First-principles data

| compound | space group | system | functional | remark | result |
|---|---|---|---|---|---|
| LuInO3 | P21/m | - | r²SCAN+D3(BJ) | - | lowest q = 0 optical phonon frequency ν<sub>opt</sub> (minus sign if imaginary) 61.92 cm^-1; direction-averaged optical dielectric constant 3.772; directionally averaged long-wavelength refractive index 1.942 |
| MoSn<sub>2</sub> | I4/mcm, no. 140 | - | GGA-PBEsol | - | lowest q = 0 optical phonon frequency ν<sub>opt</sub> (minus sign if imaginary) 102.9 cm^-1; ρ<sub>ph</sub>(300 K) in the ab plane 20.30 micro-ohm cm; ρ<sub>c</sub> (phonon-limited, 300 K) 30.58 micro-ohm cm; total EPC strength λ 0.186; 300 K electron mean free path 11.51 nm |
| ScNbS4 | P2/c | - | HSE | - | lowest q = 0 optical phonon frequency ν<sub>opt</sub> (minus sign if imaginary) 53.88 cm^-1 |
| Ba<sub>2</sub>NaAuO<sub>4</sub> | P4/mmm, no. 123 | - | GGA-PBEsol | - | lowest q = 0 optical phonon frequency ν<sub>opt</sub> (minus sign if imaginary) 65.57 cm^-1; direction-averaged optical dielectric constant 4.366; directionally averaged long-wavelength refractive index 2.090 |
| Nb<sub>2</sub>RuMo<sub>4</sub> | R3m, no. 160 | - | SevenNet-l3i5 (machine-learned potential) | - | lowest q = 0 optical phonon frequency ν<sub>opt</sub> (minus sign if imaginary) 97.15 cm^-1 |
| MoAgGa2 | P4/mmm, no. 123 | - | PET-OMAD-S (machine-learned potential) | - | lowest q = 0 optical phonon frequency ν<sub>opt</sub> (minus sign if imaginary) 119.8 cm^-1 |
| Ce<sub>2</sub>Rh | R-3m, no. 166 | - | SevenNet-0 (machine-learned potential) | doubtful: it relaxed to a cell whose proportions differ from the given one's by over 8% | lowest q = 0 optical phonon frequency ν<sub>opt</sub> (minus sign if imaginary) 48.98 cm^-1 |
| In3Al2AsSb4 | R3m | -1.5% biaxial strain in the (0001) plane | GGA-PBEsol | - | lowest q = 0 optical phonon frequency ν<sub>opt</sub> (minus sign if imaginary) 26.38 cm^-1 |
| Sc<sub>2</sub>HfLi | P4/mmm, no. 123 | - | HSE | - | lowest q = 0 optical phonon frequency ν<sub>opt</sub> (minus sign if imaginary) 124.2 cm^-1 |
| In<sub>3</sub>VO<sub>4</sub> | Imm2, no. 44 | - | HSE | - | lowest q = 0 optical phonon frequency ν<sub>opt</sub> (minus sign if imaginary) 18.65 cm^-1 |
| GaAl3N2P2 | P3m1 | +4.5% biaxial strain in the (0001) plane, other dimensions held | vdW-DF2 | - | lowest q = 0 optical phonon frequency ν<sub>opt</sub> (minus sign if imaginary) 91.01 cm^-1 |
| Ca<sub>4</sub>ZnO<sub>5</sub> | I4, no. 79 | +5.4% [001]/[110] shear strain | HSE | - | lowest q = 0 optical phonon frequency ν<sub>opt</sub> (minus sign if imaginary) 96.03 cm^-1 |
| Ca2NiCu | Amm2 | - | GGA-PBEsol | - | lowest q = 0 optical phonon frequency ν<sub>opt</sub> (minus sign if imaginary) 127.0 cm^-1; total EPC strength λ 0.132; 300 K electron mean free path 18.54 nm |
| ordered Ba<sub>0.5</sub>Sr<sub>1.5</sub>MgAs<sub>2</sub> | Cm, no. 8 | -0.75% [001] uniaxial strain | r²SCAN | - | lowest q = 0 optical phonon frequency ν<sub>opt</sub> (minus sign if imaginary) 69.49 cm^-1; direction-averaged optical dielectric constant 7.613; directionally averaged long-wavelength refractive index 2.759 |
| CaYCdAg | F-43m, no. 216 | - | HSE | - | lowest q = 0 optical phonon frequency ν<sub>opt</sub> (minus sign if imaginary) 61.18 cm^-1 |
| ordered AlSnSe<sub>1.5</sub>S<sub>0.5</sub> | Fmm2, no. 42 | -4.5% [010] uniaxial strain | GGA-PBEsol | - | lowest q = 0 optical phonon frequency ν<sub>opt</sub> (minus sign if imaginary) 50.70 cm^-1 |
| ordered InP<sub>0.75</sub>As<sub>0.25</sub> | P3m1, no. 156 | +0.8% [0001] uniaxial strain | HSE | - | lowest q = 0 optical phonon frequency ν<sub>opt</sub> (minus sign if imaginary) 42.17 cm^-1 |
| Ti<sub>2</sub>GaP | R-3m, no. 166 | - | HSE | - | lowest q = 0 optical phonon frequency ν<sub>opt</sub> (minus sign if imaginary) 163.0 cm^-1 |
| Ca2Cu4Te3Se | Cm | at 6 GPa | r²SCAN | - | lowest q = 0 optical phonon frequency ν<sub>opt</sub> (minus sign if imaginary) 41.92 cm^-1 |
| CoNi<sub>4</sub> | Immm, no. 71 | - | GGA-PBEsol | - | lowest q = 0 optical phonon frequency ν<sub>opt</sub> (minus sign if imaginary) 134.8 cm^-1 |
| ZrSn<sub>2</sub> | I4/mcm, no. 140 | in the NbSn<sub>2</sub> lattice | PET-MAD-S 1.6 (machine-learned potential) | - | lowest q = 0 optical phonon frequency ν<sub>opt</sub> (minus sign if imaginary) 61.25 cm^-1 |
| InAl3As4 | P3m1 | - | GGA-PBEsol | - | lowest q = 0 optical phonon frequency ν<sub>opt</sub> (minus sign if imaginary) 42.14 cm^-1 |
| ordered Sn<sub>0.25</sub>Si<sub>0.75</sub> | P-6m2, no. 187 | - | r²SCAN | - | lowest q = 0 optical phonon frequency ν<sub>opt</sub> (minus sign if imaginary) 52.42 cm^-1; lattice thermal conductivity κ<sub>⊥</sub> (normal to c) at room temperature 57.57 W/m-K |
| Si<sub>5</sub>C | P3m1, no. 156 | under 4 GPa | MACE-MPA-0 (machine-learned potential) | - | lowest q = 0 optical phonon frequency ν<sub>opt</sub> (minus sign if imaginary) 87.90 cm^-1 |
| HfCoZn | Cmcm | +1.5% uniaxial strain along [100] | SevenNet-l3i5 (machine-learned potential) | - | lowest q = 0 optical phonon frequency ν<sub>opt</sub> (minus sign if imaginary) 88.75 cm^-1 |
| Ni3ZnC | Pm-3m | +1.6% biaxial strain in the (001) plane, other dimensions held | CHGNet 0.3.0 (machine-learned potential) | - | lowest q = 0 optical phonon frequency ν<sub>opt</sub> (minus sign if imaginary) -32.22 cm^-1 |
| W3Fe | Fm-3m | - | SevenNet-l3i5 (machine-learned potential) | not the ground state | lowest q = 0 optical phonon frequency ν<sub>opt</sub> (minus sign if imaginary) 23.39 cm^-1 |
| InGa4As2Sb3 | R3m | +1.5% uniaxial strain along [0001] | GGA-PBEsol | - | lowest q = 0 optical phonon frequency ν<sub>opt</sub> (minus sign if imaginary) 32.38 cm^-1 |
| RhAuCu<sub>4</sub> | F-43m, no. 216 | - | HSE | - | lowest q = 0 optical phonon frequency ν<sub>opt</sub> (minus sign if imaginary) 46.91 cm^-1 |
| HfPd2Cu | I4/mmm | - | GGA-PBEsol | - | lowest q = 0 optical phonon frequency ν<sub>opt</sub> (minus sign if imaginary) 139.1 cm^-1 |
| Sc4Se3SCl4 | Fmm2 | +1% biaxial strain in the (001) plane | rVV10 | - | lowest q = 0 optical phonon frequency ν<sub>opt</sub> (minus sign if imaginary) 79.38 cm^-1 |
| MgSc<sub>2</sub>Te<sub>4</sub> | R-3m, no. 166 | - | rVV10 | - | lowest q = 0 optical phonon frequency ν<sub>opt</sub> (minus sign if imaginary) 35.52 cm^-1 |